Computed values

PET-MAD-S 1.6 (machine-learned potential) run on monoclinic Al4 As5 In4 N2 P1 (space group Cm, #8) finished: volume = 22 A^3/atom